Simulation summary

[MACE-MPA-0 (machine-learned potential)] BaPbZrNbO6 (space group I4/mmm, No. 139) (remark: doubtful: the cell and its end members may not have kept one structure): energy of mixing from BaPbNb2O6 and BaPbZr2O6 in the P4/mmm structure = 5.732 meV/atom